DFT results

Within HSE, Mo3Au2 (I4/mmm) (on the lattice of Ta3Au2) is found to have a lowest optical-branch frequency at the BZ center (negative for an imaginary mode) of 77.11 cm-1.